Simulation summary

According to r²SCAN+U, Na2CdUBr8 in P2/m has a magnetic moment per atom of 0.17 Bohr magnetons per atom.
At the r2SCAN meta-GGA level, CrIr in Pnma shows a magnetic moment per atom of 0.00 Bohr magnetons per atom.